Calculated properties

With r2SCAN + SOC, we obtain for Zr2CrAl3 in P63/mmc an orbital magnetic moment of zirconium with spins along c of -0.015 μ_B, a Zr orbital moment for magnetization along the a axis of -0.015 μ_B and a Cr orbital moment for magnetization along the a axis of -0.018 μ_B.
Calculations on Rb4UPu3S8 in R-3m with r2SCAN+rVV10 yield a theoretical energy gap of 0.21 eV.
With r2SCAN + SOC, we obtain for LaTaVGe2 in I-4m2 a magnetocrystalline anisotropy energy per unit volume of 0.59 MJ/m³ and a magnetocrystalline energy of 0.37 meV per magnetic atom.
Calculations on electrons in LaTe3 (lanthanum tritelluride) in Cmcm with r2SCAN + SOC (remark: The undoped crystal's own electrons and holes change the coefficient by 10 μV/K or more up to 10²¹ per cm³ at 300 K, up to 10²¹ at 600 K and up to 10²¹ at 900 K, and the second set's often at heavier doping and lower temperature too. Those values hang on the overlap, and on giving electrons and holes the same relaxation time. r2SCAN can close a real gap. HSE06 gives these bands no gap) yield a Seebeck coefficient S at T = 600 K and doping concentration 1e+21 cm⁻³ of -2 μV K⁻¹.
Calculations on MnRu3 in Pmmn with r2SCAN + SOC yield a magnetocrystalline anisotropy energy per unit volume of 0.51 MJ/m³ and a magnetocrystalline energy of 0.17 meV per magnetic atom.
Calculations on the 193Ir Mössbauer spectrum of SrIrGa4 in Pmma with DFT-r2SCAN yield a Mössbauer quadrupole splitting of iridium of -0.27 mm/s.
With DD-RSH-CAM, we obtain for interstitial H (H(i)) in BaTi2O5 (barium dititanate) in Pnma an E_CBM - E(+/0) of 1.70 eV, an E(0/-) - E_VBM of 5.88 eV and an E_CBM - E(0/-) of 0.14 eV.
With DFT-r2SCAN, we obtain for the 197Au Mössbauer spectrum of Ti3Au4Sn4 in I-42m a Mössbauer quadrupole splitting of gold of 0.50 mm/s, an Au-site Vzz of 4.71 ×10²¹ V/m² and a gold electric field gradient (EFG) asymmetry parameter of 0.12.
With DFT-r2SCAN, we obtain for the 193Ir Mössbauer spectrum of Y3MgRhIr2Zn2 in Amm2 a Mössbauer quadrupole splitting of iridium of 2.81 mm/s, an Ir-site Vzz of 17.8 ×10²¹ V/m² and an iridium electric field gradient (EFG) asymmetry parameter of 0.37.
Calculations on InAlSe3 in Cmc21 with r2SCAN+rVV10 yield a root-mean-square displacement of In along one axis at 0 K of 0.043 Å, a root-mean-square displacement of Al along one axis at 0 K of 0.054 Å and a root-mean-square displacement of Se along one axis at 0 K of 0.045 Å.
With DFT-r2SCAN, we obtain for Ni2Rh4IrPt in P4/mmm a rhodium electric field gradient (EFG) asymmetry parameter of 0.10, an Ir-site Vzz of -4.63 ×10²¹ V/m², an iridium electric field gradient (EFG) asymmetry parameter of 0.00, an Ir NQCC (absolute value) of 91.4 MHz and a frequency of the uppermost Ir NQR line of 45.7 MHz.
With DFT-r2SCAN, we obtain for NaLiSn2S4 in Fmm2 a visible light transmittance of a 10 nm film of 71 %.